{"formula": "ZnO (zinc oxide)", "case": "vacancy–vacancy defect pair (V_Zn–V_Zn)", "xc": "DFT-HSE06", "remark": "the host may rearrange around v_Zn–v_Zn(0)", "pairing energy for (V_Zn-V_Zn) (q = 0) formed from V_Zn (q = 0) + V_Zn (q = 0) (isolated defects minus complex) [eV]": 1.48}
{"formula": "Te", "sg": "R-3", "case": "Br on Te's site, in the growth that favours it most", "xc": "r2SCAN+rVV10 with HSE06 band edges", "remark": "further charges may be stable", "formation energy at the VBM for charge state +1 [eV]": 0.67, "formation energy at the VBM for charge state -1 [eV]": 1.55}
{"formula": "hexagonal Al4SiC4 (10-10) surface", "case": "Al3C2-terminated, with Al2Si2C4 beneath", "xc": "DFT-r2SCAN", "direction-averaged surface stress (tensile positive) [N/m]": 0.8}
{"formula": "ThRu2Si2", "sg": "I4/mmm", "case": "dilute B replacing Si (B_Si)", "xc": "DFT-r2SCAN", "enthalpy of dissolution per solute atom at saturation [eV]": 0.61, "ΔV [Å³ per solute atom]": -5.0}
{"formula": "4H-silicon carbide", "case": "Be–O defect pair (Be_Si–O_C)", "xc": "DFT-r2SCAN", "minimum computed energy of the pair at 3.61 Å relative to the pair at its shortest separation (total charge 0) [eV]": 1.92}
{"formula": "ThNi2Si2", "sg": "I4/mmm", "case": "(101) surface, ending in half a plane of Th over Ni", "xc": "DFT-r2SCAN", "direction-averaged surface stress (tensile positive) [N/m]": 1.2}
{"formula": "C20H4F10O6", "sg": "P21/c", "case": "S on F's site, site 4e at 0.46 0.09 0.85", "xc": "r2SCAN+rVV10 with HSE06 band edges", "(+1/0) donor level above the valence band [eV]": 0.01, "(+1/0) donor level below the conduction band [eV]": 4.64, "(0/-1) acceptor level above the valence band [eV]": 2.58, "(0/-1) acceptor level below the conduction band [eV]": 2.08}
{"formula": "YVO2(SeO3)2", "sg": "Aem2", "case": "(110) surface, ending in O over O and O", "xc": "DFT-r2SCAN", "specific surface energy [J/m2]": 0.39}
{"formula": "Cd0.5Sr0.5CN2", "sg": "R-3m", "case": "randomly mixed alloy", "xc": "DFT-r2SCAN", "formation enthalpy [eV per atom]": -0.49}
{"formula": "InGaZnO4", "sg": "P2/m", "case": "Zn on Ga's site next to a vacancy of O, an ordered alloy", "xc": "DFT-HSE06", "total spin moment for q = +1 [Bohr magnetons]": 0, "total spin moment for q = -1 [Bohr magnetons]": 0}
{"formula": "Cd4ZnS5", "sg": "R3m", "case": "Al replacing Zn (Al_Zn), in the growth that favours it most", "xc": "r2SCAN with HSE06 band edges", "formation energy at the VBM for charge state +1 [eV]": -1.67, "formation energy at the VBM for charge state 0 [eV]": 0.50}
{"formula": "AlSb", "sg": "F-43m", "case": "Al on Sb's site", "xc": "r2SCAN+rVV10 with HSE06 band edges", "remark": "further charges may be stable", "zero-phonon line for hole capture in charge state -2 [eV]": 0.98, "E_rel (h⁺ capture at q = -2) [eV]": 0.18, "mean phonon energy ħω for hole capture at q = -2 [meV]": 32, "lower bound on the Huang–Rhys factor S for hole capture in charge state -2": 5.6, "crossing-point barrier for nonradiative multiphonon hole capture by the center in charge state -2 [eV]": 0.89, "peak photon energy emitted if hole capture by the -2 charge state is radiative [eV]": 0.80}
{"formula": "Ca3Pt4Si4 (011) surface", "sg": "Immm", "case": "Ca-terminated, with Ca and Pt beneath and, on the other side, Ca-terminated, with Pt beneath", "xc": "DFT-r2SCAN", "average surface energy [J/m2]": 1.09, "isotropic part of the mean tensile surface stress [N/m]": 1.0}
{"formula": "GdRu2Ge2 (001) surface", "sg": "I4/mmm", "case": "terminated by a half-occupied layer of Gd, with Ge beneath", "xc": "DFT-r2SCAN", "direction-averaged surface stress (tensile positive) [N/m]": 0.2}
{"formula": "CaS2O6", "sg": "R3", "xc": "r2SCAN+rVV10", "calculated smallest direct gap [eV]": 6.36}
{"formula": "Cd3SiO5 (tricadmium silicate)", "sg": "P4/nmm", "case": "(100) surface plane, terminated by a half-occupied layer of Cd, with O beneath, from the bulk band edges", "xc": "DFT-r2SCAN", "valence band maximum below the vacuum level [eV]": 5.91}
{"formula": "monoclinic hafnia", "sg": "P21/c", "case": "Ba–W defect pair (Ba_Hf–W_Hf)", "xc": "DFT-HSE06", "remark": "the host may rearrange around Ba_Hf–W_Hf(+2)", "(+2/+1) double donor level above the valence band [eV]": 0.53, "(+2/+1) double donor level below the conduction band [eV]": 5.16}
{"formula": "Mg3Nb6O11", "sg": "P-3m1", "case": "neutral O-site vacancy (V_O), site 2d at 1/3 2/3 0.81, O-rich", "xc": "DFT-r2SCAN", "formation energy without structural relaxation [eV]": 5.55, "total magnetic moment change ΔM [Bohr magnetons]": 0.0}
{"formula": "BeZnSn2As4 (101) surface", "sg": "I-42m", "case": "terminated by a half-occupied layer of Zn, with As beneath, from the bulk band edges", "xc": "DFT-HSE06", "electron affinity χ [eV]": 4.25}
{"formula": "Si2ON2", "sg": "Cmc21", "case": "Al on Si's site", "xc": "r2SCAN with HSE06 band edges", "remark": "further charges may be stable", "number of unpaired electrons (q = 0)": 1, "number of unpaired electrons (q = -1)": 0.00}
{"formula": "BaZrF6 (barium hexafluorozirconate)", "sg": "Cmme", "case": "(111) surface plane, terminated by F (out of BaF2), with F, BaF (out of BaF2) and Zr beneath", "xc": "DFT-r2SCAN", "surface relaxation Δz of the outer F atoms (relative to the slab center, outward positive) [Å]": 0.02}
{"formula": "NbP (niobium phosphide)", "sg": "I41md", "case": "(103) surface plane, P-terminated, with NbP beneath", "xc": "DFT-r2SCAN", "workfunction [eV]": 4.92}
{"formula": "CaP4O11", "sg": "Cmce", "case": "O-site vacancy (V_O), site 16g at 0.13 0.15 0.6, in the growth that favours it most", "xc": "r2SCAN with HSE06 band edges", "remark": "further charges may be stable", "formation energy at the VBM for charge state +1 [eV]": -0.66, "formation energy at the VBM for charge state 0 [eV]": 0.69}
{"formula": "2H-CuInO2", "sg": "P63/mmc", "case": "Sn on In's site", "xc": "DFT-HSE06", "(+1/0) donor level above the valence band [eV]": 1.58, "(+1/0) donor level below the conduction band [eV]": 0.10}
{"formula": "Cu2HfTe2Se", "sg": "C2/m", "case": "F on Se's site, in the growth that favours it most", "xc": "r2SCAN with HSE06 band edges", "formation energy at the VBM for charge state +1 [eV]": 1.71, "formation energy at the VBM for charge state 0 [eV]": 2.51, "formation energy at the VBM for charge state -1 [eV]": 3.09, "formation energy at the VBM for charge state -2 [eV]": 4.45}
{"formula": "Ni2P", "sg": "P-62m", "case": "(10-10) surface, ending in Ni over P, Ni and Ni2P", "xc": "DFT-r2SCAN", "workfunction [eV]": 5.03}
{"formula": "Sc4PtZn2Ga", "sg": "R-3m", "case": "(10-11) surface, ending in half a plane of Ga over Sc", "xc": "DFT-r2SCAN", "workfunction [eV]": 3.59}
{"formula": "orthorhombic MoRuP (210) surface", "case": "P-terminated, with Mo beneath", "xc": "DFT-r2SCAN", "specific surface energy [J/m2]": 2.10}
{"formula": "Ba3Si2B6O16", "sg": "P-1", "case": "F on O's site, site 2i at 0.2 0.32 0.99", "xc": "r2SCAN with HSE06 band edges", "zero-phonon line for hole capture in charge state -1 [eV]": 4.36, "E_rel (h⁺ capture at q = -1) [eV]": 2.08, "mean phonon energy ħω for hole capture at q = -1 [meV]": 100, "lower bound on the Huang–Rhys factor S for hole capture in charge state -1": 20.9, "crossing-point barrier for nonradiative multiphonon hole capture by the center in charge state -1 [eV]": 0.62, "peak photon energy emitted if hole capture by the -1 charge state is radiative [eV]": 2.28}
{"formula": "BaMn4O8 (001) surface", "sg": "I4/m", "case": "BaMn4O8-terminated, with BaMn4O8 beneath", "xc": "DFT-r2SCAN", "direction-averaged surface stress (tensile positive) [N/m]": -0.8}
{"formula": "Mg3ZnO4", "sg": "P4/mmm", "case": "Al replacing Mg (Al_Mg), site 1a at 0 0 0, in the growth that favours it most", "xc": "r2SCAN with HSE06 band edges", "formation energy with the Fermi level at midgap [eV]": 0.19}
{"formula": "Ba2AgZn4Ga3", "sg": "P-4m2", "case": "neutral Ba-site vacancy (V_Ba), Ba-rich", "xc": "DFT-r2SCAN", "energy of formation [eV]": 3.27}